Calculated properties

formula & case & theory & remark & result \\
\hline
free-standing Hf$_{0.5}$Zr$_{0.5}$O$_{2}$ slab (parent phase: antipolar orthorhombic Pbca, orientation: (011), cation layers: 8) & hkl relative to a 10.0 Å × 5.2 Å × 5.1 Å cell, alternating Hf and Zr cation planes, unpassivated & r²SCAN+rVV10 & not checked against measurements & average Bader charge on the cations of cation plane 7, counting from the surface of higher vacuum energy 2.65 e; average Bader charge on the cations of cation plane 8, counting from the surface of higher vacuum energy 2.57 e \\
substrate-free HfO$_{2}$ film with a thickness of 8 cation layers, cut parallel to the (101) plane of the polar Pca21 crystal & polar c axis, -3% in-plane biaxial strain, unpassivated, face labels refer to the polarization before relaxation & r²SCAN+rVV10 & not checked against measurements; the film left that phase as it relaxed, and what it became depends on the search & avg. cation Bader charge, cation layer no. 7 from positive polar face 2.65 e; avg. cation Bader charge, cation layer no. 8 from positive polar face 2.59 e \\
a free-standing (100) film of 7 cation layers cut from monoclinic (P21/c) ZrO2 & bare & r²SCAN+rVV10 & not checked against measurements & average Bader charge on the cations of cation plane 7, counting from the surface of higher vacuum energy 2.59 e \\